Simulation summary

[GGA-PBEsol] RbNa2MnO4 in I-4, on the lattice of RbNa2ReO4 (remark: doubtful): hole effective mass m_h* harmonically averaged over directions = 3.893 m0
[PET-OMAD-S (machine-learned potential)] Mg₂Cd₃STe₄ in Cm: VRH shear modulus G = 13.16 GPa, VRH-averaged elastic modulus E = 35.59 GPa, Poisson's ratio (Voigt–Reuss–Hill average) = 0.352, polycrystalline longitudinal sound velocity = 3.441 km/s, polycrystalline shear wave velocity = 1.643 km/s, θ_D from elastic constants = 174.0 K
[r²SCAN] Zn4SSeTe2 in C2/m: mean density of states in a window of roughly ±0.2 eV centred on E_F = 0.238 states/eV per atom
[GW (G0W0 from r2SCAN)] bismuth tungsten oxide in C2/m: calculated band gap = 3.10 eV
[rev-vdW-DF2] Co₄W in I4/m: magnetic moment = 0.72 μB per atom
[r²SCAN] SnHgLi₂S₂Te₂ in Fmm2: V/N = 27.5 Å³/atom
[Stillinger-Weber (force field)] ZnHg₅S₂Te₄ in P3m1, uniaxial [1-100] strain of +2%: energy relative to the unstrained structure = 1.711 meV atom⁻¹, stress along the uniaxial loading direction (positive for tension) = 0.946 GPa
[LDA (VWN)] GaY in Cmcm: mean density of states in a window of roughly ±0.2 eV centred on E_F = 0.885 states/eV per atom, average band velocity magnitude at E_F = 2.847 10⁵ m/s